Calculated properties

With GGA-PBEsol, we obtain for Ti₂NbAlC₂ [P6₃/mmc] a net spin moment of 0.00 μB per atom.

Calculations on Nb4V3 [P6/mmm] with GGA-PBEsol yield a net spin moment of 0.00 μB per atom.

With r²SCAN, we obtain for MgBe₃Ge₄S₈Cl₈ [Cc] a net spin moment of 0.00 μB per atom.

Calculations on LiInSe₂ [I4₁/amd] with r2SCAN+rVV10 yield a net spin moment of 0.00 μB per atom.

Calculations on Bi₃NbO₇ [P1̄] with HSE yield a net spin moment of 0.00 μB per atom.

Calculations on NaLiTe [P4/nmm] with HSE06+D3 yield a net spin moment of 0.00 μB per atom.

With GGA-PBEsol, we obtain for YPd3O4 [Pm-3n] a net spin moment of 0.00 μB per atom.

With HSE, we obtain for zinc-blende AlAs a net spin moment of 0.00 μB per atom.